Simulation summary

1. RhTiHf in P4/mmm, no. 123: DFT-r2SCAN imaginary part of the interband dielectric function at 0.5 eV 80, imaginary part of the interband dielectric function at 0.75 eV 52, imaginary part of the interband dielectric function at 1 eV 33, imaginary part of the interband dielectric function at 1.25 eV 28, imaginary part of the interband dielectric function at 1.5 eV 28, imaginary part of the interband dielectric function at 2 eV 29
2. In2Ag3SbSe6 in P-3m1, no. 164: DFT-r2SCAN imaginary part of the interband dielectric function at 3 eV 25, imaginary part of the interband dielectric function at 5 eV 8.0